Computed values

θ-Al2O3 [C2/m], (F(O) + N(O)) complex, net charge +1, electron spin 1/2, host O sites with 3 bonds to Al averaging 1.83 Å and 3 averaging 1.79 Å, symmetry close to C1 / HSE / total spin-up minus spin-down population of the Al atoms 0.01 electrons / total spin-up minus spin-down population of the F atoms 0.00 electrons / total spin-up minus spin-down population of the N atoms 0.85 electrons / total spin-up minus spin-down population of the O atoms 0.14 electrons